Task: estimate the r2SCAN result for Fe5Al6 (Immm).
Answer: enthalpy of formation -0.20 eV per atom

Q: What does r2SCAN+rVV10 give for ordered LaSb0.25As0.75 (Pmmm)?
A: The V/N is 30.8 Å³/atom.

Task: estimate the r2SCAN result for Rb2HAsO4·6H2O (Cc).
Answer: VB1–VB2 splitting 0.00 eV

Task: estimate the r2SCAN result for Sc5Co2IrIn2 (P4/mbm).
Answer: avg. Bader charge (Sc) 1.43 e, avg. Bader charge (Co) -1.63 e, avg. Bader charge (Ir) -2.25 e and avg. Bader charge (In) -0.82 e

Task: estimate the r2SCAN+rVV10 result for C14H14N2O4S (P-1).
Answer: n(C 2p) per atom summed over filled states 2.8, normalized first moment of the occupied C 2p projected density of states about the VBM -4.68 eV, n(H 1s) per atom summed over filled states 0.7, normalized first moment of the occupied H 1s projected density of states about the VBM -5.44 eV, n(O 2p) per atom summed over filled states 4.6 and normalized first moment of the occupied O 2p projected density of states about the VBM -3.83 eV

Q: What does r2SCAN give for Ta3CoN (P-1)?
A: The n(Ta 5d) per atom summed over filled states is 3.8, the Ta 5d-band center vs. EF (occupied states) is -3.00 eV, the n(Co 3d) per atom summed over filled states is 7.8, the Co 3d-band center vs. EF (occupied states) is -2.39 eV, the n(N 2p) per atom summed over filled states is 4.1 and the N 2p-band center vs. EF (occupied states) is -6.52 eV.

Task: estimate the r2SCAN result for Ta8CN7 (Fm-3m).
Answer: real part of the dielectric function at 633 nm -26 and imaginary part of the dielectric constant at a wavelength of 633 nm 9.7

Q: What does r2SCAN give for GdNiSi2 (Cmcm)?
A: The logarithmic volume derivative of the magnetic moment is 0.01 and the hydrostatic bulk modulus is 127 GPa.